Computed values

Within DFT-r2SCAN, BaAuSeF in P4/nmm is found to have an E_f of -2.13 eV/atom.
Within rev-vdW-DF2, La2Co2Pb intermetallic in R-3m (remark: doubtful: it includes the strain energy of another functional's geometry) is found to have an E_f of 0.07 eV/atom.
Within MS1, Ca2ZrO4 in I4/mmm is found to have an E_f of -3.20 eV/atom.
Sc2Ge3S3Te3 in R3m was studied in r2SCAN+SOC (remark: doubtful: it includes the strain energy of another functional's geometry), where its E_f equals -0.75 eV/atom.
Na2TlPS4 in I-42m was studied in DFT (LDA), where its E_f equals -0.83 eV/atom.
MgIrNiIn intermetallic in F-43m was studied in PET-OMat-S (machine-learned potential), where its E_f equals -0.23 eV/atom.
rubidium lithium hafnium fluoride (RbLiHfF6) in P312 was studied in DFT-HSE06, where its E_f equals -3.62 eV/atom.
Within rMS-RPBEl, BaZnPbGa2 intermetallic in Imm2 is found to have an E_f of -0.36 eV/atom.
bilayer Ruddlesden–Popper La3Co2O7 was studied in DFT-PBEsol, where its E_f equals -2.54 eV/atom.
Within r2SCAN+D3(BJ), copper cadmium mercury bromide (Cu4CdHgBr8) in Amm2 (remark: doubtful: it includes the strain energy of another functional's geometry) is found to have an E_f of -0.64 eV/atom.
CdHg2ZnS4 in P3m1 was studied in optPBE-vdW, where its E_f equals -0.46 eV/atom.
Within optB86b-vdW, TaIrCu4 intermetallic in F-43m is found to have an E_f of -0.13 eV/atom.
lead cadmium tin telluride (Pb2CdSnTe4) in Imm2 was studied in PET-MAD-S 1.6 (machine-learned potential), where its E_f equals -0.43 eV/atom.
Within SCAN, Zr3PdNi3Bi4 intermetallic in Pm (remark: doubtful: it includes the strain energy of another functional's geometry) is found to have an E_f of -0.38 eV/atom.
Within rev-vdW-DF2, phosphorus pentaselenide (P2Se5) in C2/m is found to have an E_f of 0.01 eV/atom.
Y3MnAl3Si2 in P-62m was studied in optPBE-vdW, where its E_f equals -0.63 eV/atom.
LaY4 intermetallic in Cmmm was studied in DFT-r2SCAN, where its E_f equals 0.03 eV/atom.
Within PET-MAD-S 1.6 (machine-learned potential), Rb2K2AgAuSb2 in Pm is found to have an E_f of -0.56 eV/atom.
Y3IrCuNiAl3 in P-62c was studied in DFT (LDA) (remark: doubtful: it includes the strain energy of another functional's geometry), where its E_f equals -0.65 eV/atom.
Within GAM, In2Ga3P2Sb3 in R3m (remark: doubtful: it includes the strain energy of another functional's geometry) is found to have an E_f of -0.06 eV/atom.
Within PET-MAD-S 1.6 (machine-learned potential), indium lanthanum arsenide (In3LaAs2) in P-3m1 is found to have an E_f of -0.45 eV/atom.
C12H18Cd2Cl4N6Te2 in P-1 was studied in r2SCAN+D4 (remark: doubtful: it includes the strain energy of another functional's geometry), where its E_f equals -0.24 eV/atom.
BeZnGe2N4 in Ama2 was studied in LAK (remark: doubtful: it includes the strain energy of another functional's geometry), where its E_f equals -0.41 eV/atom.
indium scandium aluminum oxide (In2ScAlO6) in C2/m was studied in DFT-r2SCAN, where its E_f equals -2.60 eV/atom.